r²SCAN+U run on GeVO4 [Cmmm] finished: net spin moment = 0.00 Bohr magnetons per atom
r2SCAN meta-GGA run on trigonal NdMg5Bi4 [P-3m1] (remark: 4f moments left out) finished: net spin moment = 0.00 Bohr magnetons per atom
r2SCAN meta-GGA run on triclinic AgCoF6 [P-1] finished: net spin moment = 0.00 Bohr magnetons per atom
optB86b-vdW run on rhombohedral Sr2IrCu [R3m] finished: net spin moment = 0.00 Bohr magnetons per atom